DFT results

Calculations on Sc3Co2Ga intermetallic (P4/mmm, tetragonal) (uniaxial [001] strain of -3.6%) with HSE (remark: without LO-TO splitting) yield a top optical phonon of 283 cm-1.
Calculations on the zirconium gold germanide ZrAuGe2 (P4/nmm, tetragonal) with HSE (remark: without LO-TO splitting) yield a top optical phonon of 218 cm-1.
With PET-OMat-S+D3(BJ) (machine-learned potential), we obtain for AlAs3Bi3In5 (P3m1, trigonal) (uniaxial [11-20] strain of -1%) (remark: without LO-TO splitting) a top optical phonon of 340 cm-1.
With r²SCAN, we obtain for Cu2GaInS2Se2 (Fmm2, orthorhombic) (-2.25% strain along [010], no Poisson relaxation) (remark: without LO-TO splitting) a top optical phonon of 337 cm-1.